Simulation summary

L11 PtPd in R-3m, at 3 GPa / DFT (PBEsol) / cell length a 2.740 Å / cell parameter along the c axis 13.48 Å / volumetric mass density 17.14 g/cc / mean NN distance 2.740 Å / mean bond length between the Pt site and its 12 nearest neighbours 2.744 Å
MnMgSe<sub>2</sub> in P-4m2 / DFT (PBE) / volumetric mass density 3.821 g/cc / mean NN distance 2.543 Å / cell length a 4.176 Å / cell parameter along the c axis 5.909 Å / mean bond length between the Se site and its 4 nearest neighbours 2.558 Å
NaCr3Al4O12 in R-3 / PBE+U / atomic volume 9.4 A^3/atom
SnTiBa<sub>2</sub>O<sub>6</sub> in Pmm2, biaxial ε<sub>∥</sub> = -0.5%, (010) plane / DFT (PBEsol) / electron effective mass 0.36 mₑ
RhCo in P-6m2 / DFT (PBEsol) / total magnetic moment per atom 1.18 μB/atom
Fe<sub>3</sub>Mo<sub>3</sub>ZrGe<sub>6</sub> in Cmm2, shear strain of +3.6% between the [010] and [100] directions / revTPSS (remark: not the ground state) / density of states within about 0.4 eV of the Fermi energy 0.568 states/eV per atom / spin polarisation near the Fermi level -19.58 % / maximum site-projected spin moment 2.307 μB
ZnCdSi<sub>2</sub>O<sub>6</sub> in R3, uniaxial ε_[1-100] = +3%, ε<sub>⊥</sub> = 0 / DFT (PBEsol) / electron effective mass 0.30 mₑ
ZnHgCdTe<sub>3</sub> in Imm2 / DFT-LDA / heat of formation -0.28 eV atom⁻¹
Mg<sub>4</sub>GeSiO<sub>8</sub> in F-43m / MACE-MPA-0+D3(BJ) (machine-learned potential) / min. optical phonon freq. at Γ (imag. as negative) 197.1 cm^-1
Ni<sub>3</sub>Ir<sub>2</sub>RuSi<sub>3</sub> in Amm2 / DFT (PBEsol) / volumetric mass density 11.52 g/cc / mean NN distance 2.297 Å / cell length a 3.709 Å / b-axis length 9.996 Å / cell parameter along the c axis 5.799 Å / mean bond length between the Ir site and its 15 nearest neighbours 2.748 Å
NiCuGe<sub>2</sub>O<sub>6</sub> in C2/c / PBE+U / heat of formation -1.65 eV atom⁻¹
Ta2NbMo2C5 in I4/mmm / DFT (PBE) / cell length a 3.133 Å / cell parameter along the c axis 22.27 Å / volumetric mass density 10.74 g/cc / mean NN distance 2.204 Å / minimum first-shell coordination distance d<sub>min</sub> of Mo 2.215 Å / maximum first-shell Mo–neighbour separation r<sub>max</sub> 2.242 Å
Pb<sub>2</sub>Si in Imm2, -1.5% axial strain in the [100] direction / LAK / atomic volume 36.2 A^3/atom
GaN / GW (G0W0@PBE) / calculated direct gap E<sub>g</sub>,dir 3.119 eV [observed: band gap 3.4 eV (2H)]
rock-salt BaSe in Fm-3m, (001) plane strained biaxially by +1.5%, remaining dimensions unchanged / DFT (PBEsol) / min. optical phonon freq. at Γ (imag. as negative) 95.31 cm^-1 / average high-frequency dielectric constant 5.480 [observed: unstrained BaSe (rock-salt, Fm-3m): electronic permittivity 4.9]
ordered Ta<sub>0.5</sub>Nb<sub>0.5</sub>N in P-6m2, 25% unlike-species pairs, P-6m2 ordering / rev-vdW-DF2 / calculated bandgap 0.00 eV